{"formula": "EtCOOH adsorbed on bare monoclinic ZrO2(-111)", "case": "molecular adsorption, coverage 0.75 nm⁻²", "xc": "RPBE-D3//r²SCAN+rVV10", "remark": "at best metastable, as a reacted form is lower in r2SCAN+rVV10; a bond of the surface opens", "adsorption energy (negative if bound) [eV]": -1.20}
{"formula": "InAlP2", "sg": "P-4m2", "case": "Cu on Al's site, in the growth that favours it most, with chemical potentials relative to the elements of -0.08 eV for Cu and -1.28 eV for Al", "xc": "r²SCAN with HSE06 band edges", "remark": "not converged with the cell's size; not checked against measurements", "formation energy with Fermi level at valence band top (charge 0) [eV]": 1.81}
{"formula": "pristine platinum (111) substrate", "case": "W atom (in Cl3W; bonded to 3 Cl, and to 3 Pt of the surface) of the adsorbed product of the step WCl4* → WCl3* + Cl* (earlier: WCl5 dissociates at its bond to Cl), surface concentration Γ = 0.94 nm⁻²", "xc": "RPBE ΔSCF on r²SCAN+rVV10 geometries", "remark": "its lab check passed, but had no case like this; the program warned about the relaxation's electronic state; its calibration, in a metal, may not carry over; the product may have lower forms; less sure for a transition metal in a compound", "core-level W 4f7/2 binding energy (from the Fermi level, calibrated to one measured line) [eV]": 33.00}
{"formula": "NiCl2(10-14) with one added NiCl2 unit", "case": "added Ni atom (originally bonded to 4 Cl) carrying 2 I (the surface has 2 Cl fewer), 1.44 nm² cell", "xc": "r²SCAN+rVV10", "remark": "a lower magnetic state may exist", "Bader charge of the Ni atom [e]": 0.83, "total Bader charge of the ligands [e]": -0.61, "outward displacement of the Ni atom [Å]": 0.37, "length of the Ni atom's shortest bond to the surface [Å]": 2.20, "number of the Ni atom's remaining bonds to the surface": 2}